Formula; System; Functional; Remark; log10 of the rate constant for desorption in s⁻¹ at 200 °C; log10 of the rate constant for desorption in s⁻¹ at 300 °C; log10 of the rate constant for desorption in s⁻¹ at 400 °C
Al(EtCp)I2 adsorbed on Al-terminated Ni2Al3(10-11); -; detailed balance with unit sticking on RPBE//rev-vdW-DF2; "the same calculation in rev-vdW-DF2 missed its lab check on binding energies; an adsorbate's ring lies on the surface, and has nearly left its metal; some starts fell apart, so it may be short-lived"; 5.3; 7.6; 9.1
cyclo[CH₂CH₂CHCHCHCHCHCH] adsorbed on the mixed Al/Cu termination of η2-CuAl(001), axes labelled b < c < a; -; detailed balance with unit sticking on RPBE//rev-vdW-DF2; the same calculation in rev-vdW-DF2 missed its lab check on binding energies; 3.8; 6.4; 8.1
CH₃F adsorbed on the Si/Ti-terminated Ti₅Si₃(0001) surface; -; detailed balance with unit sticking on optB88-vdW//rev-vdW-DF2; "the same calculation in rev-vdW-DF2 missed its lab check on binding energies; the program warned about an electronic state"; 9.2; 10.1; 10.8
AlH₂(acac) adsorbed on Al-terminated NiAl(100); acac: acetylacetonate; detailed balance with unit sticking on optB88-vdW//rev-vdW-DF2; "the same calculation in rev-vdW-DF2 missed its lab check on binding energies; a bond is so stretched that an adsorbate may be little more than its pieces"; -20.1; -13.1; -8.2